Simulation summary

crystal & system & theory & remark & reverse H/D kinetic isotope effect at 125 °C & reverse H/D kinetic isotope effect at 400 °C \\
\hline
near-interface oxygen vacancy in a-HfO$_{2}$/a-InGaZnO$_{4}$ & 0.1 Å into the amorphous InGaZnO4 from interface 2, total charge +1, reaction: H in the O vacancy → the vacancy + H on a nearby anion & r2SCAN + harmonic transition-state theory & one path at one site in one model; an end point may not be fully relaxed; the products have a lower arrangement; only H's modes are counted; no tunnelling; not checked against measurements & 5.2 & 2.8 \\
Si dangling bond back-bonded to two Si and one O near the interface of the HfO$_{2}$/SiO$_{2}$/Si(001) stack & 0.6 Å into the Si from interface 1, the upper (001) face of Si against SiO2, total charge 0, reaction: Si-H → bare Si + H in a nearby bond & r2SCAN + harmonic transition-state theory & one path at one site in one model; the products have a lower arrangement; only H's modes are counted; no tunnelling; the same calculation in HSE06 missed its lab check & 1.8 & 1.5 \\
ordinary oxygen site in the vicinity of the interface of amorphous SiO$_{2}$ on amorphous InGaZnO$_{4}$, model #2 & 5.7 Å into the amorphous SiO2 from interface 2, total charge +1, reaction: O-H → H on another O, sought towards the channel's middle & r2SCAN + harmonic transition-state theory & one path at one site in one model; only H's modes are counted, with one too many at the saddle; no tunnelling; not checked against measurements & 1.9 & 1.4 \\
Si2N2O on Si(001) & Si dangling bond (backed by three Si, a centre of the Pb family) near the interface, 0.8 Å into the Si from interface 1, total charge 0, reaction: Si• + H2 → Si-H + H & r2SCAN + harmonic transition-state theory & one path at one site in one model; the released atom ends up bonded, not free; an end point may not be fully relaxed; more than one step, with one saddle converged; the products have a lower arrangement; only H's modes are counted; no tunnelling; the same calculation in HSE06 missed its lab check & 3.2 & 2.0 \\